## RuPdGaAl [F-43m], Si substituting for Ga, 1 in 8
r²SCAN results
substitution energy: 0.3 eV

## LuF3 [Pm-3m], S substituting for F, 1 in 24
optB88-vdW results
remark: doubtful: it includes the strain energy of another functional's geometry
substitution energy: 5.3 eV

## YTlSSe [P63mc], P substituting for Se, 1 in 8
r²SCAN+rVV10 results
remark: doubtful: it includes the strain energy of another functional's geometry
substitution energy: 2.7 eV

## MnCo2Al [Fm-3m], Fe substituting for Mn, 1 in 8
HSE06 results
remark: doubtful: it includes the strain energy of another functional's geometry
substitution energy: -1.1 eV

## TiZrCN [P4mm], hydrogen substituting for carbon (next to 5 Ti and 1 Zr), 1/8 substitution
WC results
remark: doubtful: it includes the strain energy of another functional's geometry
substitution energy: 0.5 eV

## BaPtN [P42/mmc], lead substituting for platinum, 1/8 substitution
GAM results
substitution energy: 2.7 eV

## YPdZn [P31m], gallium substituting for zinc, 1/9 substitution
HSE06 results
substitution energy: -0.6 eV

## InGa3P3As [R3m], selenium substituting for arsenic, 1/4 substitution
GGA-PBEsol results
remark: doubtful
substitution energy: -0.1 eV

## MgZrAuAg [F-43m], niobium substituting for zirconium, 1/8 substitution
rMS-RPBEl results
remark: doubtful: it includes the strain energy of another functional's geometry
substitution energy: 1.5 eV

## mercury sulfide (HgS) [P42/mnm], indium substituting for mercury, 1/16 substitution
optB86b-vdW results
remark: doubtful: it includes the strain energy of another functional's geometry
substitution energy: -0.9 eV

## Ta2NbSi3C6 [P3m1], germanium substituting for carbon (site 6 of 6), 1/24 substitution
GGA-PBEsol results
substitution energy: 2.7 eV

## WSTe [P1], antimony substituting for tellurium (site 1 of 4), 1/8 substitution
LDA results
remark: doubtful: it includes the strain energy of another functional's geometry
substitution energy: 0.9 eV

## YPdGa2 [Cmcm], germanium substituting for gallium, 1/16 substitution
r²SCAN results
substitution energy: 0.0 eV

## Zr6CuGa2 [P31m], tin substituting for gallium, 1/12 substitution
r²SCAN results
substitution energy: -0.2 eV

## SnGe2STe2 [P3m1], lead substituting for germanium (next to 3 S and 3 Te), 1/8 substitution
r²SCAN results
substitution energy: -0.8 eV

## wurtzite gallium arsenide, sulfur substituting for arsenic, 1/24 substitution
LDA results
remark: doubtful: it includes the strain energy of another functional's geometry
substitution energy: -0.1 eV